Simulation summary

| Crystal | Case | Method | Remark | Binding energy (positive if bound) relative to 2 separate atoms of interstitial F 2.8 Å into the amorphous Al2O3 (Fermi level at the VBM of 4H-SiC) [eV] |
|---|---|---|---|---|
| O vacancy plus 2 F close to the interface between Al2O3 and 4H-polytype SiC(0001) | 0.8 Å into the amorphous Al2O3 from interface 1, the Si face (0001) of 4H-SiC against Al2O3 | hybrid DFT (HSE06) | one site in one model; a lower structure may be missing; includes a wider rearrangement of the stack; not checked against measurements | 2.77 |